reaction Si3H8* → SiH3SiH2* + SiH3* on Si-terminated CoSi2(111) precovered with 3.4 acac per nm², 1.49 nm² cell, acac: acetylacetonate by rev-vdW-DF2 (remark: this method missed its lab check on clean surfaces' barriers; the layer has a lower arrangement that the search missed; the barrier may be too low, as DFT didn't follow the whole path) => activation energy (E_a) relative to the adsorbed reactant state 1.13 eV, transition-state energy relative to the gas-phase reactant 0.78 eV
ruthenium aluminide (RuAl) [#221], substrate-free layer, 1.12 nm thick, parallel to the (111) plane, conduction along [101̄] at 300 K, ordered array of 6.5 fluorine adatoms per nm² on the upper face of 13 atomic layers ending in aluminum on both sides by PBEsol on rescaled r²SCAN geometries (remark: not checked against measurements) => ballistic conductance per unit width 10.7 G₀/nm, conductance per unit cross-section in the ballistic limit 0.740 ×10¹⁵ S/m², Sharvin conductance per unit area relative to the bulk value 0.540, conductivity relative to bulk at the same constant relaxation time 0.248, ballistic conductance ratio G/G_clean (same crystallographic direction) 1.02
scandium trialuminide (Al₃Sc) [#221], L1₂ structure, shear on (001) along [110], all other stresses relaxed by RPBE => true shear stress at a shear strain of 21% 9.60 GPa
α-cristobalite SiO2(101) with 4.9 single silanols per nm², reaction CoCp(CO)2 → Co(C5H5)(CO)* + CO (neutral ligand's displacement), 1.63 nm² cell by ωB97M-V//r²SCAN+rVV10 (remark: not checked against measurements) => activation energy from the adsorbed state 1.71 eV, E_TS relative to separated reactants 0.97 eV, reverse barrier height with respect to the products in their adsorbed state 0.14 eV, overall energy barrier including desorption (largest rise from any state to a later one) 1.71 eV
OH-terminated bixbyite In₂O₃(111) with a bridging OH density of 3.4 nm⁻², C atom (in C2F3O2; bonded to 3 F and C) of the adsorbed product of the step OH* + CF3COOH → O2CCF3* + H2O, adsorbed at a surface density of 0.56 × 10¹⁴ per cm² by r²SCAN on r²SCAN+rVV10 geometries (remark: the product may have lower forms) => C Bader charge (ground state) 1.83 e, q_Bader(C) with the core hole (hole charge included) 0.93 e, Bader electron gain ΔN of the adsorbate in response to core ionization (overestimates the transferred charge) 0.16
gas-phase dissociative electron attachment e⁻ + SeCl(NHtBu) → SeCl + NHtBu⁻ by r²SCAN-D4//ωB97X-D3(BJ) (remark: not checked against measurements) => thermodynamic threshold (T = 0 K) 1.79 eV
GeSe₂ with an amorphous structure, reaction Se-Se + CH3OH → Se-OCH3 + H-Se of one molecule with one Se-Se bond, at one 2.38 Å bond picked for a low transition state, with the attacked Se bonded to 1 Ge and 1 Se, and the leaving Se to 1 Ge and 1 Se at an angle of 96° to the bond by r²SCAN on r²SCAN+rVV10 geometries (remark: the same calculation in r2SCAN+rVV10 missed its lab check on reaction energies; a learned potential made the glass; counted from a lower form of the glass) => Δ_rE relative to the infinitely separated molecule and glass, negative if exoergic 1.26 eV
amorphous mixed oxide of indium, gallium and zinc in the atomic proportions 3:1:1, O atom (bonded to 3 In and 1 Zn; 3.12 Å from the defect) (the higher in coupling of 2 such) at an O vacancy holding one H (charge -1; as H on metal; the missing O was bonded to 2 In and 2 Zn; nearest metals Zn at 1.8 Å, Zn at 1.9 Å, In at 2.1 Å, In at 2.6 Å and Zn at 3.7 Å) by DFT (r2SCAN) (remark: such values missed their lab check; a learned potential made the glass; it may ionize in a larger cell; metals trap two of the electrons, and in HSE06 such forms are almost never as stable as charge +1) => ¹⁷O C_Q 1.67 MHz, EFG asymmetry parameter η 0.88
polar orthorhombic hafnia [#29], Zr–Ti complex (Zr_Hf–Ti_Hf), charge -1, spin 1/2, about C1 symmetry, nucleus: Ti with 7 O at 2.03 to 2.39 Å, part of the defect and with the most spin by r²SCAN on HSE06 geometries (remark: the electron may be partly the host's own) => Voronoi spin population of the atom 0.891 electrons
As₂Se₃ with an amorphous structure, reaction Se-Se + H2O → Se-OH + H-Se of one molecule with one Se-Se bond, selected Se–Se bond, r = 2.36 Å, low TS energy, attacked Se bound to 1 Se and 1 As, leaving Se bound to 1 Se and 1 As at 99° to the bond by r²SCAN+rVV10 (remark: not checked against measurements; a learned potential made the glass) => reactant complex energy with respect to the isolated molecule and the empty glass -0.22 eV
molybdenum disulphide (MoS₂), Mo primary knock-on atom (PKA), 2H, bonded to 6 S, 150-atom periodic cell, 0 K, lattice optimised with r2SCAN+rVV10, four-index PKA direction [0.69 0.31 -1 -0.51], 31° from the closest bond, path 1.2 Å from the S atom lying 2.1 Å ahead, E_R = 22.6 eV (single run) by r²SCAN molecular dynamics => PKA displacement at t = 67.83 fs 2.70 Å, PKA displacement at t = 101.31 fs 3.55 Å, PKA displacement at t = 152.15 fs 4.15 Å, PKA displacement at t = 228.12 fs 3.60 Å, PKA displacement at t = 339.46 fs 2.66 Å, PKA displacement at t = 509.32 fs 2.57 Å
gallium nitride (GaN), F–In complex (Fᵢ–In_Ga), charge 0, spin 1/2, about C1 symmetry, nucleus: N with 4 Ga at 1.93 to 1.95 Å, 2.77 Å from the atom with the most spin by hybrid DFT (HSE06) (remark: this charge is never the stable one) => ¹⁴N Fermi contact hyperfine constant 8.85 MHz, ¹⁴N anisotropic hyperfine constant b (A∥ = a + 2b) 2.59 MHz, quadrupolar coupling constant C_Q for nitrogen-14 -0.37 MHz, EFG asymmetry parameter η 0.22, Voronoi spin population of the atom 0.046 electrons, s-orbital spin population in the atom's PAW sphere 0.004 electrons
Rh(CH₂CHCH₂)(CO)₂* dissociation to Rh(CH₂CHCH₂)(CO)* and CO* on Al–Rh-terminated RhAl(110) with an adlayer of 15.8 Al atoms nm⁻², simulation cell of 1.01 nm² in the surface plane by r²SCAN+rVV10//rev-vdW-DF2 (remark: the same calculation in rev-vdW-DF2 missed its lab check on clean surfaces' barriers; the surface itself rearranges; it binds differently on the clean surface) => E_TS(covered) − E_TS(clean), both relative to the gas phase 1.68 eV
thermal ALD of Ni2Al3 on Al-terminated Ni2Al3(10-11) from NiCp2, then Al(CH3CH(CH2)CH3)3, doses: 10 Pa for 2 s then 100 Pa for 10 s, with 5 s purges by a mean-field microkinetic model on optB88-vdW//rev-vdW-DF2 (worse than guessing on published processes) (remark: this model missed its lab check; the model has no sink for the precursor's carbon, so any that stays limits growth; the cycles deposit an excess of the co-reactant's metal, with solid Al4C3 favoured; the co-reactant alone keeps depositing its own metal) => net Al atom uptake per ALD cycle at 100 °C 1.9 atoms/nm², net Ni atom uptake per ALD cycle at 100 °C 0.00 atoms/nm²
4H-SiC [P63mc], Rh on C's site, 4H polytype, quasi-cubic (k) C site, charge +1 by r²SCAN + T-matrix (remark: not checked against measurements; the defect's scattering is probably a little low; a charged defect's resonance can depend on the cell's size) => lowest phonon scattering resonance frequency (sharp or broad) from phase-shift analysis 2.3 THz
β-Si3N4(0001) with 6.0 NH2 and 6.0 NH per nm², etch step (*N)2(*NH)Si(NH2) + HI(g) → (*N)2(*NH)SiI + NH3(g) (HI replacing NH2), 1.50 nm² cell by r²SCAN+rVV10 (remark: the saddle covers only a later part of the step; the saddle may be that of another motion) => zero-point energy correction to the activation barrier, relative to the adsorbed state -0.04 eV
β-gallium(III) oxide [#12], vacancy–Ti complex (Va_O–Ti_Ga), CN(Ga site) = 6 O at 2.00 Å on average, CN(O site) = 4 Ga at 2.01 Å on average, total moment 0 μ_B in the +3 charge state and 1 μ_B in the +2 charge state by DFT (r2SCAN) (remark: one charge is never the lowest (negative U); the pair isn't bound at some charges; from an extrapolated curve; such barriers missed their lab check, and real ones can be far lower) => E_b,n (classical, CC diagram, q = +3 before capture) 0.00 eV, Marcus-theory energy barrier to electron capture, initial charge +3 0.01 eV
metal-ferroelectric-metal stack of (001)-oriented P4mm KNbO₃ and Ir(001) electrodes at zero bias, film of 16 cation layers, bottom termination NbO₂, top termination KO, face-centred cubic Ir electrodes matched to the film lattice, ideal abrupt interfaces, single-domain, P directed away from the bottom interface by r²SCAN+rVV10 (remark: not checked against measurements; sensitive to the k-mesh; a band edge is near the Fermi level in r2SCAN+rVV10, so carriers may spill into the film) => electric displacement D at the film center 34.5 μC/cm2
Ge [Fd-3m], ordered alloy with B on 1 of 16 Ge sites, neutral Ge15B cell of symmetry F-43m, in shear on (111) along [11-2], other stresses relaxed by DFT (r2SCAN) => length of the most stretched Ge–Ge bond at 0% shear strain 2.478 Å, length of the most stretched Ge–Ge bond at 1.4% shear strain 2.482 Å, length of the most stretched Ge–Ge bond at 3.5% shear strain 2.489 Å, length of the most stretched Ge–Ge bond at 7% shear strain 2.503 Å, length of the most stretched Ge–Ge bond at 10.5% shear strain 2.519 Å, length of the most stretched Ge–Ge bond at 14% shear strain 2.538 Å
C54-TiSi₂(001), restructured from the clean surface, after adsorbing 3.8 I per nm², reaction I(g) → I(surface), lateral cell area of 1.57 nm² by RPBE//r²SCAN+rVV10 (remark: not checked against measurements; a rebuilt layer, which a real surface needn't reach; r2SCAN+rVV10's magnetism here may be an artefact) => mean energy change of the reaction on going from zero to this coverage -2.47 eV
fully NH-covered TiN(111), with NH on the N sites that continue the bulk lattice, S atom (in CH3O3S, which has no bond to the surface; bonded to 3 O and C) of reacted MeSO3H (split into CH3O3S (with no bond to the surface) and H (on N)), adsorbed at a surface density of 1.08 × 10¹⁴ per cm² by r²SCAN on r²SCAN+rVV10 geometries (remark: an idealized termination; other products may be lower) => S Bader charge (ground state) 3.24 e
the gas-phase abstraction Ga(C2H5)3 + CF3 → Ga(C2H4)(C2H5)2 + CHF3 by PW6B95-D3(BJ)//ωB97X-D3(BJ) => ΔH_rxn at 298 K -73.6 kJ mol⁻¹
gaseous NiCl2(OH2), name: aquadichloronickel by binary-encounter-Bethe (BEB) theory on Hartree-Fock orbitals with an ωB97M-V threshold (remark: not checked against measurements) => k_ion (Maxwellian electrons, k_BT = 2 eV) 2e-16 m³/s
indium zinc oxide (amorphous, 5 In per 1 Zn), mean spectrum of 8 random O atoms, quenched, defect-free, sample ID 6, 1 eV broadening applied, energy calibrant: measured ZnO peak by r²SCAN with half a core hole (remark: such values missed their lab check; a learned potential made the glass) => onset energy of the oxygen K-edge NEXAFS spectrum at the 0.25 Mb level 531.37 eV, intensity-weighted mean energy of the O K-edge absorption (528–548 eV) 538.34 eV, O K-edge XANES peak energy (peak 1 of 2) 533.4 eV, O K-edge XAS peak position (peak 2 of 2) 539.2 eV